Computed values

Within CCSD(T)//PBE0-D3(BJ), the gas-phase reaction SiH3(NMe2) + HF → SiH3F + HNMe2 (remark: not checked against measurements; the barrier from the reactants' complex may be much higher) is found to have a one-step barrier height in enthalpy at 298 K with respect to the free reactants of 10.5 kJ mol⁻¹.